DFT results

## otherwise H-terminated 4H-SiC(0001) with bilayer steps, reaction SiCl2(g) → SiCl2* (addition to dangling bonds; the Si atom bridges the two sites) at an atom of a step's edge and a top atom bonded to it (bare C and bare Si), 2.62 nm² slab cell
HSE06-D3(BJ)//r²SCAN+rVV10 results
remark: not checked against measurements
reaction energy ΔE, separated reactants → product: -2.52 eV

## gaseous AlCl2(NC4H8), name: dichloro(pyrrolidino)aluminium
ωB97X-D3(BJ) results
Al partial atomic charge (Hirshfeld): 0.55 e
Hirshfeld partial charge on each chlorine atom: -0.20 e
Hirshfeld charge on the pyrrolidino ligand: -0.14 e